Simulation summary

NaAl$_5$Ti$_2$O$_{12}$ (Pbam) by r2SCAN → quadrupole coupling size (Ti) 8.80 MHz, highest NQR line (Ti) 1.88 MHz
LiCuI$_2$ (I$\bar{4}$2d) by r2SCAN+rVV10 → quadrupole coupling size (Cu) 0.963 MHz, highest NQR line (Cu) 0.482 MHz, field gradient Vzz (I) 13.3 ×10²¹ V/m², field gradient's asymmetry (I) 0.97, quadrupole coupling size (I) 221 MHz, highest NQR line (I) 58.7 MHz
CuCrF$_5$ (C2/c) by r2SCAN+U → quadrupole coupling size (Cr) 11.8 MHz, highest NQR line (Cr) 6.49 MHz
La$_2$NiAuZn (P2$_1$/m) by r2SCAN → quadrupole coupling size (Zn) 8.28 MHz, highest NQR line (Zn) 2.45 MHz
Mg2Ir5PtB2 (P4/mbm) by r2SCAN → quadrupole coupling size (B) 0.479 MHz, highest NQR line (B) 0.242 MHz
BaMg$_4$Zn$_2$ (Cmmm) by r2SCAN → quadrupole coupling size (Zn) 3.16 MHz, highest NQR line (Zn) 0.906 MHz
BaB2Br8 (C2/c) by r2SCAN+rVV10 → quadrupole coupling size (B) 0.599 MHz, highest NQR line (B) 0.321 MHz
Y$_5$Ga$_2$Ge (I4/mcm) by r2SCAN → quadrupole coupling size (Ge) 11.5 MHz, highest NQR line (Ge) 1.92 MHz
Sr$_2$Pt$_4$BiSb$_3$ (P$\bar{4}$m2) by r2SCAN → quadrupole coupling size (Bi) 419 MHz, highest NQR line (Bi) 69.8 MHz
La$_2$YInO (P4/mmm) by r2SCAN+rVV10 → quadrupole coupling size (O) 0.412 MHz, highest NQR line (O) 0.124 MHz
BiMg$_2$O$_4$ (Fd$\bar{3}$m) by r2SCAN → quadrupole coupling size (O) 5.94 MHz, highest NQR line (O) 1.78 MHz
BaIn$_2$Ga$_2$ (I4/mmm) by r2SCAN → quadrupole coupling size (Ga) 22.2 MHz, highest NQR line (Ga) 11.1 MHz
EuPdIn (P$\bar{6}$2m) by r2SCAN → quadrupole coupling size (In) 8.35 MHz, highest NQR line (In) 1.39 MHz
BaCaSnCl6 (P-31c) by r2SCAN+rVV10 → quadrupole coupling size (Cl) 9.28 MHz, highest NQR line (Cl) 5.22 MHz
Zr2AuAl (P4/mmm) by r2SCAN → quadrupole coupling size (Al) 9.62 MHz, highest NQR line (Al) 2.89 MHz
HoPdGa (Pnma) by r2SCAN → quadrupole coupling size (Ga) 30.5 MHz, highest NQR line (Ga) 15.3 MHz
Nb$_2$CuZn (P4/mmm) by r2SCAN → quadrupole coupling size (Cu) 16.4 MHz, highest NQR line (Cu) 8.22 MHz, field gradient Vzz (Zn) -3.24 ×10²¹ V/m², field gradient's asymmetry (Zn) 0.00, quadrupole coupling size (Zn) 9.56 MHz, highest NQR line (Zn) 2.87 MHz
Ni$_9$Zn$_2$Ga (P4/mmm) by r2SCAN → quadrupole coupling size (Ga) 1.46 MHz, highest NQR line (Ga) 0.731 MHz
RbMg$_2$Zn$_2$P$_3$ (R$\bar{3}$m) by r2SCAN → quadrupole coupling size (Mg) 10.2 MHz, highest NQR line (Mg) 3.05 MHz, field gradient Vzz (Zn) -5.31 ×10²¹ V/m², field gradient's asymmetry (Zn) 0.00, quadrupole coupling size (Zn) 15.7 MHz, highest NQR line (Zn) 4.70 MHz
TiVO$_4$ (Cm) by r2SCAN+U → quadrupole coupling size (V) 7.85 MHz, highest NQR line (V) 1.68 MHz
Pd$_9$Al$_2$Bi (P4/mmm) by r2SCAN → quadrupole coupling size (Bi) 128 MHz, highest NQR line (Bi) 21.3 MHz
BaNiScS3 (Cmcm) by r2SCAN → quadrupole coupling size (Ni) 38.5 MHz, highest NQR line (Ni) 19.6 MHz, field gradient Vzz (Sc) 1.14 ×10²¹ V/m², field gradient's asymmetry (Sc) 0.11, quadrupole coupling size (Sc) 6.09 MHz, highest NQR line (Sc) 1.30 MHz
Ti$_5$MoGa$_3$ (P6$_3$/mcm) by r2SCAN → quadrupole coupling size (Ga) 8.93 MHz, highest NQR line (Ga) 4.90 MHz
EuMnBi$_2$ (I4/mmm) by r2SCAN+rVV10 → quadrupole coupling size (Mn) 8.27 MHz, highest NQR line (Mn) 2.48 MHz
Zn$_2$Ge$_2$AsP$_3$ (C2) by r2SCAN → quadrupole coupling size (Ge) 1.72 MHz, highest NQR line (Ge) 0.282 MHz, field gradient Vzz (As) -18.8 ×10²¹ V/m², field gradient's asymmetry (As) 0.70, quadrupole coupling size (As) 142 MHz, highest NQR line (As) 76.3 MHz
CoRuGa2 (P4/mmm) by r2SCAN → quadrupole coupling size (Ru) 9.65 MHz, highest NQR line (Ru) 2.79 MHz, field gradient Vzz (Ga) 3.61 ×10²¹ V/m², field gradient's asymmetry (Ga) 0.61, quadrupole coupling size (Ga) 14.9 MHz, highest NQR line (Ga) 7.92 MHz
C$_{14}$H$_{15}$N$_3$OS (P2$_1$) by r2SCAN+rVV10 → quadrupole coupling size (S) 26.6 MHz, highest NQR line (S) 13.8 MHz
Cs$_2$RbInSb$_2$ (Ibam) by r2SCAN+rVV10 → quadrupole coupling size (Rb) 20.2 MHz, highest NQR line (Rb) 10.6 MHz, field gradient Vzz (In) -0.38 ×10²¹ V/m², field gradient's asymmetry (In) 0.05, quadrupole coupling size (In) 7.03 MHz, highest NQR line (In) 1.17 MHz
CaCoN (P4/mmm) by r2SCAN → quadrupole coupling size (Co) 5.96 MHz, highest NQR line (Co) 1.28 MHz, field gradient Vzz (N) -2.49 ×10²¹ V/m², field gradient's asymmetry (N) 0.00, quadrupole coupling size (N) 1.23 MHz, highest NQR line (N) 0.923 MHz
Ca$_2$MoF$_8$ (C2/m) by r2SCAN+U → quadrupole coupling size (Mo) 6.66 MHz, highest NQR line (Mo) 1.81 MHz
Ti$_2$IrZn$_2$ (Cmmm) by r2SCAN → quadrupole coupling size (Zn) 24.4 MHz, highest NQR line (Zn) 7.17 MHz
Hf2Co2Cu (Immm) by r2SCAN → quadrupole coupling size (Co) 2.18 MHz, highest NQR line (Co) 0.436 MHz, field gradient Vzz (Cu) 5.26 ×10²¹ V/m², field gradient's asymmetry (Cu) 0.83, quadrupole coupling size (Cu) 28.0 MHz, highest NQR line (Cu) 15.5 MHz